Simulation summary

Q: What does MS-B86bl give for zinc hexafluorotitanate in R-3, #148 (remark: doubtful)?
A: The reciprocal of the direction-averaged inverse hole effective mass is 2.022 m0.